Calculations on interstitial S at the 1/2⟨110⟩ edge dislocation in Al (Fm-3m) (Burgers vector 1/2⟨110⟩, line along ⟨112⟩, glide plane (111), one defect per 9.8 Å of line) with GGA-PBEsol yield a nearest-neighbor distance of S in the bulk of 2.23 angstrom and a net charge on the sulfur atom from Löwdin population analysis, in the bulk of -0.01 e.

Calculations on the F-decorated V_O near the interface of SiO2 on Si0.75Ge0.25(001) strained to match Si (within non-crystalline SiO2, 0.4 Å from interface no. 1) with TASK (remark: one site in one model; its depth differs with its charge; the same calculation in HSE06 missed its lab check) yield a trap energy ET − EV for the +1/0 transition, with respect to the Si0.75Ge0.25 valence band of 0.19 eV and a trap energy ET − EV for the 0/-1 transition, with respect to the Si0.75Ge0.25 valence band of 0.83 eV.

Calculations on an individual O atom on an uncovered InP(110) substrate with transition-state theory on rev-vdW-DF2 with r2SCAN+rVV10's prefactor (remark: the same calculation in r2SCAN+rVV10 missed its lab check on barriers) yield a Γ_hop per path in the second easiest direction at 25 °C of 7.5e-20 s⁻¹, a Γ_hop per path in the second easiest direction at 100 °C of 1.9e-13 s⁻¹, a Γ_hop per path in the second easiest direction at 250 °C of 3.9e-06 s⁻¹ and a Γ_hop per path in the second easiest direction at 400 °C of 0.044 s⁻¹.

Calculations on Co(tmeda)Cl2* + SiI3* -> Co(tmeda)Cl* + SiClI3* on the Co/Si-terminated (110) surface of CoSi2 (tmeda: tetramethylethylenediamine) with r2SCAN+rVV10//rev-vdW-DF2 (remark: the same calculation in rev-vdW-DF2 missed its lab check; close to its periodic image, so may depend on the cell's size; only an estimate, as no saddle converged; the top lies below the separated reactants or products) yield an activation barrier from reactants adsorbed at infinite separation of 0.33 eV.

Calculations on randomly placed In atoms on Ru sites in RuAl (Pm-3m) (2.8 per 100 lattice sites, or 6% of the Ru sites, atoms at rest, averaged over directions) with LDA + Kubo-Greenwood on PBEsol geometries yield an electrical resistivity in the T → 0 limit of 20.8 μΩ-cm and a concentration-normalised residual resistivity of the defects of 7.3 μΩ cm per % of sites.

Calculations on an O atom (bonded to 2 Si at 1.65 Å with an angle of 134°; 1.5 Å from the defect's centre; 0.9 Å into the amorphous SiO2 from the interface at the Si face (0001) of 4H-SiC) at an O vacancy with added H (charge 0; spin moment 1 μB; 1.6 Å into the amorphous SiO2 from the interface at the Si face (0001) of 4H-SiC) in a stack of nitrided SiO2 on the 4H-SiC{0001} faces with PBEsol ΔSCF on HSE06 geometries (remark: atoms' shifts narrowly missed their lab check; one small model of the interface; the mean of any spin-split line; a lower structure may be missing) yield an O 1s core-level shift relative to the same atom in the defect-free structure of -0.08 eV.

With ωB97X-D3(BJ), we obtain for the transition state of the gas-phase protolysis Cu(P(CH3)3)Cp + CH3OH → Cu(P(CH3)3)(CH3O) + CpH (on the singlet potential energy surface) a r(Cu–C) for the bond being broken of 2.48 angstrom, a MBO of the breaking Cu–C bond of 0.37, a r(H–O) for the bond being broken of 1.39 angstrom, a MBO of the breaking H–O bond of 0.27, a Cu···O separation in the nascent bond of 1.90 angstrom and a Mayer's bond order for the nascent copper-oxygen bond of 0.58.

Calculations on the recoil ejection of HfCl from the surface of amorphous HfO2 with 6.7 OH per nm², then modified (OH replaced by Cl: 1.7 per nm²) (kick along the outward normal to the group HfCl as a whole with ligands that it shared with its neighbours, which has 6 Hf-O and 1 Cl-Hf bonds to the surface and whose Hf lies 3.57 Å below the highest atom, 1.19 nm² cell at 0 K) with r2SCAN meta-GGA (remark: a learned potential made the glass) yield a ⟨d(Hf-O)⟩ to the surface before the kick of 2.14 angstrom, a bond length d_Cl–Hf to the substrate before the impulse of 2.73 angstrom, a Hf-Cl bond length within the group before the kick of 2.69 angstrom, a pre-recoil total Bader charge of the fragment of 1.89 e, a net Bader charge of the kicked hafnium atom prior to recoil of 2.62 e and an average Bader charge on the bonded Hf neighbours prior to recoil of 2.61 e.

With r2SCAN meta-GGA, we obtain for an O atom (bonded to 3 In; 3.41 Å from the defect) at an O vacancy (charge +2; the missing O was bonded to 2 Ga; nearest metals Ga at 2.2 Å, Ga at 2.7 Å, Ga at 2.9 Å, In at 3.4 Å and In at 3.5 Å) in amorphous indium-gallium oxide (1:2 In:Ga) (remark: such values missed their lab check; a learned potential made the glass) a ¹⁷O quadrupole coupling constant (C_Q) of 4.72 MHz and an electric field gradient asymmetry parameter of 0.22.

With HSE06//r2SCAN+rVV10, we obtain for the removal of one surface atom as H2O(g) on originally adsorbate-free amorphous InGaZnO4 following an uptake of 12.0 HCl per nm² (1.16 nm² supercell) (remark: not checked against measurements; a rebuilt layer, which a real surface needn't reach; an upper bound; one patch of a glass that a learned potential made) an energy cost of removal at the easiest site found, with any ligands abstracted from the surface of 0.86 eV.

Calculations on a single Mn adatom at a close-packed step of Pt(100) with GGA-PBEsol yield an energy at the lower step edge relative to the terrace of -0.252 eV.

With HSE06 hybrid DFT, we obtain for V_Ga near the interface of Si3N4 on the polar faces of Al0.25Ga0.75N (site 0.7 Å inside Al0.25Ga0.75N from interface 1, where the metal face (0001) of Al0.25Ga0.75N meets Si3N4, with 4 N nearest neighbours) (remark: one site in one model) a total spin moment in charge state -3 of 0.00 Bohr magnetons and a d(N–N), shortest across the vacancy in the -3 charge state of 3.20 angstrom.

With PBEsol ΔSCF on HSE06 geometries, we obtain for an added N atom (bonded to 5 Al at 1.84 to 2.23 Å; 5.4 Å into the amorphous Al2O3 from the interface) at an O vacancy with added N (charge -1; 5.4 Å into the amorphous Al2O3 from the interface) in a stack of amorphous Al2O3 on amorphous InGa3Zn2O8 (remark: atoms' shifts narrowly missed their lab check; one small model of the interface; includes a wider rearrangement of the stack) a core-level N 1s binding energy (on a scale that puts the mean O 1s line of the amorphous Al2O3 at 531 eV, calibrated to one measured line of each element) of 396.36 eV.

Calculations on the band of the antisymmetric Ta-N stretch of NH bonded to three Ta (the lower in wavenumber of 2 such; 17 modes per cell) on θ-TaN(0001), with a full layer of NH in the places of the next N (0.9 nm² surface cell) with r2SCAN+rVV10 (remark: not checked against measurements; an idealized termination; less sure, as it couples to atoms that were held) yield an absolute IR intensity A per cell (E-field perpendicular to the surface) of 0.0 km/mol.

Calculations on the band of the rock of CH2 bonded to C and Ru (mixed with the bend of CH bonded to two C, Pt and Ru; twist of CH2 bonded to C and Ru; the higher in wavenumber of 2 such; one mode per cell) at the reacting site after the step Pt(MeCp)Me3 → C9H15Pt* + H* (Pt(MeCp)Me3 dissociates at a C-H bond of the ring's methyl) on bare ruthenium (0001) substrate (1.0 nm² surface cell) with r2SCAN+rVV10 (remark: such values missed their lab check in r2SCAN+rVV10; the product may have lower forms) yield a harmonic frequency ω of 678 cm^-1.

With GGA-PBEsol, we obtain for the band of the skeletal bend at CH bonded to two C and Cu (2 modes per cell) at the reacting site after the step RuCp2 → Ru(C5H5)* + C5H5* on bare Cu(111) (0.9 nm² cell) (remark: such values missed their lab check in r2SCAN+rVV10; the product may have lower forms) an intensity-weighted ⟨ν̃_harm⟩ of 580 cm^-1.